DFT results

Calculations on Al$_3$P$_2$As (I-4m2, No. 119) (+1.5% biaxial strain parallel to (001)) with SCAN yield an atomic volume of 21.5 A^3/atom.

With HISS, we obtain for PbC$_2$Si$_5$ (Cm, No. 8) an atomic volume of 15.6 A^3/atom.

With DFT-HSE06, we obtain for Ag4HClBr2 (P2/m) an atomic volume of 20.2 A^3/atom.

Calculations on rock-salt barium monoxide (Fm-3m, No. 225) (+0.5% biaxial strain parallel to (110)) with DFT-r2SCAN yield an atomic volume of 21.4 A^3/atom.